Simulation summary

According to r2SCAN, orthorhombic Pd8PtSb2 (Immm) has a volume of 16.4 Å³/atom. At the r2SCAN level, orthorhombic Ce3NiPb2Pt2Sn (Amm2) shows an energy of formation of -0.88 eV/atom. At the r2SCAN+rVV10 level, monoclinic CsLiPaTe3 (P2_1/m) shows an energy of formation of -1.22 eV/atom. According to r2SCAN shifted to the HSE06 gap, monoclinic La2O6RhSc (P2_1/c) has a refractive index at 589 nm (at 48° from c) of 2.25, a refractive index at 589 nm (at 13° from a) of 2.26 and a refractive index at 589 nm (along b) of 2.27. According to r2SCAN, HfPdPt6 (P4/mmm) has an interband ε2 (3 eV) of 16 and an interband ε2 (5 eV) of 9.2. According to r2SCAN+rVV10, monoclinic LaS4Tl2Y (P2/m) has a volume of 27.3 Å³/atom. According to r2SCAN, CeNiSnH (Pnma) has an interband ε2 (0.5 eV) of 31, an interband ε2 (0.75 eV) of 24, an interband ε2 (1 eV) of 26, an interband ε2 (1.25 eV) of 27, an interband ε2 (1.5 eV) of 25 and an interband ε2 (2 eV) of 16. At the r2SCAN+rVV10 level, rhombohedral Cl6InNa2Sb (R3) shows a hole mass (in the ab plane) of 1.4 m_e and a hole mass (along c) of 2.1 m_e. At the r2SCAN level, LaPd2SnBi (P4/nmm) shows a unscreened plasma energy of free electrons of 4.64 eV, a least unscreened plasma energy over polarisations of 3.99 eV, a lowest plasmon of 11.52 eV, a plasmonic quality −ε1/ε2 at 633 nm of 0.04, a sunlight absorbed by an opaque piece of 45 % and a daylight through a 10 nm film of 34 %. At the r2SCAN+U shifted to the HSE06 gap level, monoclinic MoNa2O6Re (P2_1/c) shows a computed onset above band gap of 0.16 eV, an onset of direct absorption at 10 per μm of 0.69 eV, a direct absorption at 589 nm of 30 per μm and an efficiency of an ideal solar cell 0.5 μm thick by direct absorption of 12.7 %. According to r2SCAN+rVV10, monoclinic CsFO2Se (P2_1/m) has an energy above hull of 31 meV/atom, a cohesive energy of 3.71 eV/atom and a density of 4.00 g/cm³. At the r2SCAN level, Ca2Pt3InGe4 (P-4m2) shows a colour CIELAB (L*) of 73, a colour CIELAB (a*) of 2, a colour CIELAB (b*) of 3 and a colour CIELAB (C*) of 4. According to r2SCAN, PdPt9Ga2 (P4/mmm) has a volume of 15.0 Å³/atom. At the r2SCAN level, tetragonal GaMo (P4/nmm) shows a permittivity at 633 nm (ε1) of 18 and a permittivity at 633 nm (ε2) of 23. At the r2SCAN+rVV10 level, monoclinic Ag2Pb3Se4 (C2/m) shows a nearest neighbours (Ag–Se) of 2.70 Å and a nearest neighbours (Pb–Se) of 2.92 Å. At the r2SCAN+U+rVV10 level, monoclinic Cl6Co2KNa (C2/c) shows a largest spin moment within a sphere of 2.57 μB, a mean spin splitting in the top 1 eV of filled states of 0.025 eV and a mean spin splitting in the bottom 1 eV of empty states of 0.006 eV.